Computed values

WC predicts that a nanosheet of BaGeO2 (on the lattice of PbGeO2) (remark: doubtful: the pseudopotential, basis or grid may have caused an error) has a calculated band gap of 2.62 eV.